Simulation summary

Crystal; Space group; Functional; Formation energy from the elements [eV/atom]
LaPd3P2; C2/m, #12; r2SCAN meta-GGA; -1.0
chalcopyrite silver aluminium selenide; I-42d, #122; r2SCANh; -0.8
SrNiGe; Pnma, #62; r2SCAN meta-GGA; -0.6
Mg6NiO8; Fm-3m, #225; r2SCAN meta-GGA; -2.6
Hf5Pb3B; P63/mcm; r2SCAN meta-GGA; -0.4
CdZn4Te4Se; Imm2; HSE06 hybrid DFT; -0.7
xenotime-type scandium arsenate; -; HSE06 hybrid DFT; -2.4
Ca3Al8IrO16; Cm, #8; r2SCAN meta-GGA; -3.0
CaSc2Te4; R-3m; r2SCAN meta-GGA; -1.5
Ta2S3; P21/m, #11; r2SCAN meta-GGA; -1.2
chalcopyrite CuBSe2; -; r2SCAN meta-GGA; -0.2
rock-salt scandium monohydride; -; r2SCAN meta-GGA; -0.4